* Tl2CeF6 (Immm): r2SCAN mean Bader charge (Tl) 0.92 e, mean Bader charge (Ce) 2.65 e, mean Bader charge (F) -0.75 e
* Ag3Zn12Al (P4/mmm): r2SCAN mean Bader charge (Ag) -0.35 e, mean Bader charge (Zn) 0.02 e, mean Bader charge (Al) 0.81 e
* La2NTe (Cccm): r2SCAN+rVV10 mean Bader charge (La) 1.55 e, mean Bader charge (N) -1.67 e, mean Bader charge (Te) -1.31 e
* La6Bi2ON (Fm-3m): r2SCAN+rVV10 mean Bader charge (La) 1.15 e, mean Bader charge (Bi) -1.78 e, mean Bader charge (O) -1.48 e, mean Bader charge (N) -1.86 e
* ordered In0.75Al0.25P (P-43m): r2SCAN mean Bader charge (In) 0.97 e, mean Bader charge (Al) 2.17 e, mean Bader charge (P) -1.27 e
* HfZrCuGe4 (Cmcm): r2SCAN mean Bader charge (Hf) 1.51 e, mean Bader charge (Zr) 1.52 e, mean Bader charge (Cu) -0.16 e, mean Bader charge (Ge) -0.72 e
* Ba2MgAu (Amm2): r2SCAN mean Bader charge (Ba) 1.00 e, mean Bader charge (Mg) 0.12 e, mean Bader charge (Au) -2.11 e
* Rb2BaCeS4 (Imma): r2SCAN+rVV10 mean Bader charge (Rb) 0.80 e, mean Bader charge (Ba) 1.45 e, mean Bader charge (Ce) 1.98 e, mean Bader charge (S) -1.26 e
* C11H8Fe2O7Te2 (P-1): r2SCAN+rVV10 mean Bader charge (Fe) 0.60 e, mean Bader charge (H) 0.05 e, mean Bader charge (C) 0.56 e, mean Bader charge (O) -1.18 e, mean Bader charge (Te) 0.27 e
* Sr2MnCrO6 (Fm-3m): r2SCAN+U mean Bader charge (Sr) 1.62 e, mean Bader charge (Mn) 2.02 e, mean Bader charge (Cr) 2.05 e, mean Bader charge (O) -1.22 e
* LaAg2 (Imma): r2SCAN mean Bader charge (La) 1.45 e, mean Bader charge (Ag) -0.73 e
* Sc6RhGa5 (Cmmm): r2SCAN mean Bader charge (Sc) 1.44 e, mean Bader charge (Rh) -1.91 e, mean Bader charge (Ga) -1.34 e
* CeI2Br2 (C2/c): r2SCAN+rVV10 mean Bader charge (Ce) 1.92 e, mean Bader charge (I) -0.45 e, mean Bader charge (Br) -0.51 e
* Ba5SnI4 (I4/m): r2SCAN+rVV10 mean Bader charge (Ba) 1.22 e, mean Bader charge (Sn) -2.20 e, mean Bader charge (I) -0.98 e
* Y3Rh2Sn7 (Cmmm): r2SCAN mean Bader charge (Y) 1.65 e, mean Bader charge (Rh) -1.21 e, mean Bader charge (Sn) -0.36 e
* RaFe2F7 (P-1): r2SCAN+U mean Bader charge (Ra) 1.80 e, mean Bader charge (Fe) 1.86 e, mean Bader charge (F) -0.79 e
* KHgF4 (I4/mcm): r2SCAN mean Bader charge (K) 0.91 e, mean Bader charge (Hg) 1.61 e, mean Bader charge (F) -0.63 e
* ScHfRh4Si2 (Amm2): r2SCAN mean Bader charge (Sc) 1.62 e, mean Bader charge (Hf) 1.75 e, mean Bader charge (Rh) -1.06 e, mean Bader charge (Si) 0.44 e
* SrRu2Sb2 (I4/mmm): r2SCAN mean Bader charge (Sr) 1.43 e, mean Bader charge (Ru) -0.56 e, mean Bader charge (Sb) -0.16 e
* TlBaPSe4 (P21/m): r2SCAN+rVV10 mean Bader charge (Tl) 0.61 e, mean Bader charge (Ba) 1.46 e, mean Bader charge (P) 0.51 e, mean Bader charge (Se) -0.65 e
* Ba3Gd4O9 (R32): r2SCAN mean Bader charge (Ba) 1.53 e, mean Bader charge (Gd) 2.07 e, mean Bader charge (O) -1.43 e
* Cu4Au3Al2 (P-1): r2SCAN mean Bader charge (Cu) -0.02 e, mean Bader charge (Au) -1.14 e, mean Bader charge (Al) 1.77 e
* tungsten diboride (Pmmn): r2SCAN mean Bader charge (W) 1.01 e, mean Bader charge (B) -0.50 e
* MgTi4O8 (F-43m): r2SCAN+U mean Bader charge (Mg) 1.77 e, mean Bader charge (Ti) 2.19 e, mean Bader charge (O) -1.32 e
* NaBiP2S6 (P1): r2SCAN mean Bader charge (Na) 0.88 e, mean Bader charge (Bi) 1.45 e, mean Bader charge (P) 1.32 e, mean Bader charge (S) -0.83 e
* Ca2Au3InAl4 (P-4m2): r2SCAN mean Bader charge (Ca) 1.42 e, mean Bader charge (Au) -2.61 e, mean Bader charge (In) -0.64 e, mean Bader charge (Al) 1.41 e
* C13H21NO4S (C2): r2SCAN+rVV10 mean Bader charge (C) 0.16 e, mean Bader charge (H) 0.06 e, mean Bader charge (O) -1.26 e, mean Bader charge (N) -1.33 e, mean Bader charge (S) 3.06 e
* MgAgGa (P-62m): r2SCAN mean Bader charge (Mg) 1.58 e, mean Bader charge (Ag) -1.09 e, mean Bader charge (Ga) -0.49 e
* CuAg3Au4 (I4/mmm): r2SCAN mean Bader charge (Cu) 0.36 e, mean Bader charge (Ag) 0.21 e, mean Bader charge (Au) -0.25 e
* TiVSe2I2 (Imm2): r2SCAN+rVV10 mean Bader charge (Ti) 1.59 e, mean Bader charge (V) 1.31 e, mean Bader charge (Se) -0.92 e, mean Bader charge (I) -0.53 e
* tribarium silicate (P-43m): r2SCAN mean Bader charge (Ba) 1.56 e, mean Bader charge (Si) 3.29 e, mean Bader charge (O) -1.59 e
* Nb2SiS10 (P21212): r2SCAN+rVV10 mean Bader charge (Nb) 1.86 e, mean Bader charge (Si) 2.71 e, mean Bader charge (S) -0.64 e